First-principles data

Q: What does a calculation of effective masses (r2SCAN on HSE06's structure, without spin-orbit coupling) give for monoclinic ScMg4PS4 (space group #8) (remark: or more)?
A: The electron mass in the heaviest direction is 50 mₑ.

Q: What does r²SCAN give for orthorhombic BiRbF4 (space group #36) (remark: or more)?
A: The electron mass in the heaviest direction is 50 mₑ and the hole mass in the heaviest direction is 50 mₑ.